Compound	Space group	Theory	Result
TlCaO2Br	P2_1/m	r2SCAN	average volume per atom 22 Å^3/atom
Sr3La3YTe8	R-3m	r2SCAN+rVV10	compression modulus 41 GPa
Sc2Bi	P4/nmm	r2SCAN	Fermi-level density of states g(EF) in the presence of SOC 0.64 per eV per atom
vanadium dioxide fluoride (VO2F)	P1	r2SCAN	conduction-band density-of-states effective mass 14 m_e; NC (300 K) 1.3e+21 per cm³; gap to the next-higher conduction band 0.21 eV; effective mass (holes) 5.1 m_e; effective hole mass for density of states calculations 11 m_e; valence band effective density of states Nv at room temperature 8.5e+20 per cm³
Ba4Sr5Ca2	C2/m	r2SCAN	ΔEf 0.0 eV atom⁻¹
Sr3CaZn	C2/m	r2SCAN	worst-axis resistivity scaling figure of merit ρ0 × λ 112 ×10⁻¹⁶ Ω m²; degree of spin polarization of the current 6 %
BaCa2Zn2Si2	R-3m	r2SCAN	average partial charge on barium by Bader partitioning 1.19 e; average partial charge on calcium by Bader partitioning 1.23 e; average partial charge on zinc by Bader partitioning -0.43 e; average partial charge on silicon by Bader partitioning -1.40 e
La2Ni4AgSn3	P-4m2	r2SCAN	number of electrons in occupied 5d states per La atom 2.2; barycentre of the filled part of the La 5d band referenced to the Fermi energy -2.32 eV; number of electrons in occupied 4f states per La atom 0.2; barycentre of the filled part of the La 4f band referenced to the Fermi energy -1.59 eV; number of electrons in occupied 3d states per Ni atom 8.9; barycentre of the filled part of the Ni 3d band referenced to the Fermi energy -1.56 eV
Na3Bi2NpTe6	C2/m	r2SCAN+rVV10	E above hull 3 meV/atom; cohesive energy Ec 3.24 eV atom⁻¹; density 6.35 g cm⁻³; E_form (SOC) -0.809 eV atom⁻¹
YCuAl3	I4mm	r2SCAN	imaginary dielectric function ε2 (interband only) at 0.5 eV 49; imaginary dielectric function ε2 (interband only) at 0.75 eV 40; imaginary dielectric function ε2 (interband only) at 1 eV 26; imaginary dielectric function ε2 (interband only) at 1.25 eV 34; imaginary dielectric function ε2 (interband only) at 1.5 eV 28; imaginary dielectric function ε2 (interband only) at 2 eV 27
LaFeAl11	C2/m	r2SCAN	average Bader volume of La 22.1 Å³; average Bader volume of Fe 21.4 Å³; average Bader volume of Al 16.1 Å³
Zr4C2Te	R-3m	r2SCAN	spectral extent of optical hyperbolicity 0.03 eV; mean imaginary part of the interband dielectric function from 800 to 2500 nm 33
MnRhIrO6	P-31c	r2SCAN+U	μ_Mn 3.69 Bohr magnetons; μ_Rh -0.47 Bohr magnetons; μ_Ir -0.81 Bohr magnetons; μ_O -0.23 Bohr magnetons
Sr2Pd6As5	I4/mmm	r2SCAN	modulus of rigidity 34.5 GPa; Young's modulus of elasticity 92.7 GPa; Poisson's coefficient ν 0.34; density 7.93 g cm⁻³; K 98.4 GPa; Ranganathan–Ostoja-Starzewski anisotropy index 0.24
Rb2CaP2O6	R-3m	r2SCAN	bulk modulus divided by modulus of rigidity 1.92; longitudinal acoustic velocity 5.80 km s⁻¹; shear wave velocity 3.22 km s⁻¹; average sound speed v_avg 3.58 km s⁻¹; Debye temp. 427 K; minimum lattice contribution to the thermal conductivity 1.1 W/(m·K)
C9H14F6N3P	P-1	r2SCAN+rVV10	effective mass of holes at an angle of 11° to [10−1] 11 m_e